Computed values

We ran HSE06 on r2SCAN geometries on a Ga atom (bonded to 4 O; 3.38 Å from the defect) at an O vacancy holding two H (charge 0; as two H on metals; the missing O was bonded to 2 In, 1 Ga and 1 Zn; nearest metals In at 1.8 Å, Ga at 2.1 Å, Zn at 2.4 Å, In at 2.4 Å and In at 3.4 Å) in amorphous multicomponent oxide with In, Ga and Zn cations in a mole ratio of 2:3:1 (remark: such values missed their lab check; a learned potential made the glass) and found that its quadrupole interaction constant C_Q of the ⁷¹Ga nucleus is 13.5 MHz.
When gaseous AlMe2I (name: iododimethylaluminium) is calculated with PBE0-D3(BJ)//ωB97X-D3(BJ) (remark: not checked against measurements), the electron affinity E(optimized neutral) − E(optimized anion) is 0.66 eV and the vertical photodetachment energy of the anion is 1.56 eV.
When NF3 on H-terminated 4H-SiC(0001), all top-layer Si dangling bonds capped by H (coverage 1.02 per nm², intact) is calculated with r2SCAN+rVV10, the shortest adsorbate-surface F(ads)···H(surf) contact (non-bonded) is 2.80 angstrom and the largest change in fluorine-nitrogen bond length on adsorption is 0.001 angstrom.
When an O atom (bonded to 3 Ga; 2.73 Å from the defect) at an O vacancy holding one H (charge +1; as H on metal; the missing O was bonded to 1 In and 2 Ga; nearest metals Ga at 1.7 Å, In at 2.2 Å, Ga at 2.5 Å, Zn at 3.0 Å and Ga at 3.5 Å) in amorphous InGaZnO4 of low density (5.53 g/cm³) is calculated with HSE06 on r2SCAN geometries (remark: such values missed their lab check; a learned potential made the glass), the NQCC C_Q for ¹⁷O is 5.17 MHz.
We ran DFT-LDA on La-substituted wurtzite GaN (16.7% cation-site substitution) ((0001) film at -1% biaxial strain, one quasi-random Ga40La8N48 cell) (remark: not checked against measurements) and found that its longitudinal bulk acoustic wave velocity along the c axis, open circuit is 6.85 km/s.
When Ge on Ga's site in beta-Ga2O3 [C2/m] (tetrahedral Ga site, charge +1, no free-carrier scattering, 1e20 defects/cm³) is calculated with r2SCAN + T-matrix and Boltzmann transport (remark: this method missed its lab check on dopants that give free carriers), the average defect scattering rate of 1.5 THz phonons from mass contrast alone is 0.00076 ns⁻¹, the average defect scattering rate of 2 THz phonons from mass contrast alone is 0.0030 ns⁻¹, the average defect scattering rate of 3 THz phonons from mass contrast alone is 0.021 ns⁻¹, the average defect scattering rate of 4 THz phonons from mass contrast alone is 0.15 ns⁻¹ and the average defect scattering rate of 6 THz phonons from mass contrast alone is 0.20 ns⁻¹.
We ran r2SCAN+rVV10 on the reaction Si-O + HF → Si-F + H-O of one molecule with one Si-O bond in densified vitreous SiO2 (at one 1.64 Å bond picked for a low product, with the attacked Si bonded to 4 O, and the leaving O to 2 Si at an angle of 123° to the bond, before the molecule comes) (remark: the glass is a bond-switching model) and found that its QTAIM charge of the attacked Si center is 3.26 e and its AIM charge on the departing oxygen atom is -1.62 e.
When an O atom (bonded to 2 Si at 1.62 Å with an angle of 152°; 2.0 Å from the defect's centre; 0.1 Å into the amorphous SiO2 from the interface) at a Si dangling bond (backed by two Si and one O) with added F (charge 0; 0.2 Å into the Si from the interface) in a stack of SiO2 on Si(001) (model 3) is calculated with r2SCAN ΔSCF on HSE06 geometries (remark: atoms' shifts narrowly missed their lab check; one small model of the interface), the O 1s binding energy shift with respect to the same atom without the defect is 0.21 eV.
When the ligand transfer F* + BCl3 → Cl* + BFCl2, which hands Cl to a top Al atom (originally bonded to 6 F; already with 2 Cl in place of as many F) on (01-12) surface of α-AlF3 at its hexacoordinate site (1.92 nm² cell) is calculated with RPBE//r2SCAN+rVV10 (remark: r2SCAN+rVV10 missed its lab check on barriers; a higher saddle may lie on the way; the barrier may be largely the molecule's release from another site; this method's largest rise lies between other states), the activation barrier relative to the adsorbed state is 2.20 eV, the energy of the TS referenced to the separated reactants is 2.36 eV and the reverse activation energy from the adsorbed products is 0.33 eV.
We ran r²SCAN on CaF2 [Fm-3m] (fluorite-type structure, in tension along [110], other stresses relaxed) (remark: past the first instability in r2SCAN; on a coarse k-mesh that may miss the band edges) and found that its band gap at the r2SCAN maximum stress is 6.96 eV.
When Cl impurity at the hcp Ru (11-22)[1-100] symmetric tilt GB (substituting for Ru, 4.23 solute atoms per nm²) is calculated with LAK + Landauer transport (remark: the same calculation in r2SCAN missed its lab check on pure metals' clean boundaries; may not be converged), the additional specific resistance due to the solute is 0.271 fΩ m², the resistance–area product (RA) is 0.665 fΩ m², the ⟨R⟩, average electron reflection probability is 52.8 % and the specific Landauer conductance (per unit area) is 0.7940 ×10¹⁵ S/m².
When Cl occupying an Al site at the coincidence-site-lattice Σ5 (310)[001] symmetric tilt boundary in θ-CuAl2 (substituting on the most compressed Al site, one solute atom per 0.91 nm²) is calculated with r²SCAN (remark: not checked against measurements; the solute relaxes over 1 Å off that site), the segregation energy relative to a substitutional site in bulk CuAl2 (negative = favorable segregation) is 0.52 eV.